Computed values

Li9Al4(110) surface [P-1, triclinic], d_slab = 8.7 Å / PBE / average nearest-neighbor distance ⟨dNN⟩ 2.687 Å / slab thickness between the outermost nuclei 8.500 Å / minimum atomic pair distance r_min 2.611 Å
FeGa3(001) surface [P4_2/mnm, tetragonal], d_slab = 16.4 Å / PBE (remark: doubtful) / average nearest-neighbor distance ⟨dNN⟩ 2.403 Å / slab thickness between the outermost nuclei 16.25 Å / minimum atomic pair distance r_min 2.333 Å
phenacite-type Ge3N4(0001) surface, d_slab = 7.8 Å / PBE / average nearest-neighbor distance ⟨dNN⟩ 1.812 Å / slab thickness between the outermost nuclei 6.899 Å / minimum atomic pair distance r_min 1.740 Å
C49 ZrSi2(001) surface, d_slab = 3.7 Å / PBEsol / average nearest-neighbor distance ⟨dNN⟩ 2.487 Å / slab thickness between the outermost nuclei 2.061 Å / minimum atomic pair distance r_min 2.356 Å